First-principles data

GdAlO₃ (space group R3̄c, no. 167) by DFT-r2SCAN → average vibrational frequency of the gadolinium atoms 126 cm-1, average vibrational frequency of the aluminum atoms 443 cm-1, average vibrational frequency of the oxygen atoms 457 cm-1
Cs₂Ga₂As₂O (space group C2/m, no. 12) by r2SCAN+rVV10 → average vibrational frequency of the cesium atoms 67 cm-1, average vibrational frequency of the gallium atoms 182 cm-1, average vibrational frequency of the arsenic atoms 156 cm-1, average vibrational frequency of the oxygen atoms 321 cm-1
Zn₂FeRh₃O₈ (space group R3̄m, no. 166) by r2SCAN+U → average vibrational frequency of the zinc atoms 182 cm-1, average vibrational frequency of the iron atoms 226 cm-1, average vibrational frequency of the rhodium atoms 259 cm-1, average vibrational frequency of the oxygen atoms 486 cm-1
VOF₃ (space group P2₁/c, no. 14) by r2SCAN+rVV10 → average vibrational frequency of the vanadium atoms 385 cm-1, average vibrational frequency of the oxygen atoms 487 cm-1, average vibrational frequency of the fluorine atoms 333 cm-1
LiBeAs (space group P4/nmm, no. 129) by DFT-r2SCAN → average vibrational frequency of the lithium atoms 262 cm-1, average vibrational frequency of the beryllium atoms 413 cm-1, average vibrational frequency of the arsenic atoms 161 cm-1
K₇Fe₅S₁₀ (space group C2/c, no. 15) by r2SCAN+rVV10 → average vibrational frequency of the potassium atoms 114 cm-1, average vibrational frequency of the iron atoms 199 cm-1, average vibrational frequency of the sulfur atoms 218 cm-1
CrTiWO₆ (space group P4₂nm, no. 102) by r2SCAN+U → average vibrational frequency of the chromium atoms 317 cm-1, average vibrational frequency of the titanium atoms 284 cm-1, average vibrational frequency of the tungsten atoms 175 cm-1, average vibrational frequency of the oxygen atoms 466 cm-1
AgZnGaS3 (space group Cm) by DFT-r2SCAN → average vibrational frequency of the silver atoms 72 cm-1, average vibrational frequency of the zinc atoms 146 cm-1, average vibrational frequency of the gallium atoms 179 cm-1, average vibrational frequency of the sulfur atoms 267 cm-1